[r²SCAN+rVV10 with HSE06 band edges] Fe(100) [Im-3m]/GaN(100) [F-43m] Schottky contact (remark: this method failed a lab check: a barrier's change between two metals on one substrate): electron Schottky barrier = 0.899 eV, hole Schottky barrier = 2.11 eV [experimental value: Fe on GaN: Schottky barrier for electrons 0.85 eV (chemically cleaned, air-exposed surface, I-V)]
[r²SCAN+rVV10] Fm-3m Na2O(111) on P-3m1 Pr2O3(0001), fit 3: W_sep = 0.322 J m⁻², minimum interfacial distance = 2.34 angstrom, interfacial dipole energy = -0.468 eV
[r²SCAN] Gd3MgO [Pm-3m, no. 221]: bulk modulus B = 67 GPa
[r²SCAN+rVV10 with HSE06 band edges] As2SO6(001) [P21212]/SiS2(100) [Ibam] heterostructure: valence band offset of As2SO6 with respect to SiS2 = -0.906 eV, conduction band offset of As2SO6 with respect to SiS2 = 0.937 eV
[r²SCAN] V2NiBe2Si [Cmcm, no. 63]: largest site-resolved magnetic moment = 0.89 μB, spontaneous magnetization = 0.00 T, Fermi-level spin polarization magnitude = 0.00 %, ferromagnetic stabilization energy relative to the lowest competing magnetic order = -12 meV per magnetic atom
[r²SCAN] ZrReSi [P4122, no. 91]: magnetization M = 0.00 Bohr magnetons per atom
[r²SCAN+rVV10] Ta2N(0001) [P-31m]/BN(0001) [P63/mmc] (remark: this method failed a lab check: work of separation): W_sep = 0.739 J m⁻²
[r²SCAN+rVV10] NbSi2(10-10) [P6222]/SiGe(110) [F-43m] (remark: this method failed a lab check: work of separation): W_sep = 2.34 J m⁻²